DFT results

Formula	Space group	Case	Method	Remark	Result
Rh2FeSe4	P-1	Cu_Fe, 1 of 4 replaced	DFT-HSE06	doubtful: the cells may be in different spin or electronic states, so their differences needn't come from the stated change	N(E) within ~0.4 eV of E_F 0.200 states/eV per atom; near-E_F spin polarization -29.94 %; net μ_spin per cell 0.638 μ_B; maximum spin magnetic moment on a single atom 3.266 μ_B
Cr2YbSi2 (1 0 0)	I4/mmm	3.7 Å thick film	DFT-PBEsol	-	WF 4.13 eV
Ga2Pd2Ba3	Immm	-	DFT-r2SCAN	-	lattice parameter along the a axis 4.459 angstrom; b-axis length 5.000 angstrom; length of lattice vector c 18.99 angstrom; density ρ 5.995 g cm⁻³; mean distance to the closest neighbouring atom 2.934 angstrom; closest atom–atom distance 2.560 angstrom
PtTiS3Se	Cm	V_S (q = 0) (site 2 of 3), 36-atom simulation cell	r²SCAN+D3(BJ)	-	mean outward relaxation of the nearest neighbours around the defect 0.138 angstrom; greatest distance moved by any host atom 0.344 angstrom